We ran r²SCAN on Zn7O2(AsO6)(AsO4) (space group Imma, no. 74) and found that its mh* (∥ a) is 0.55 m0.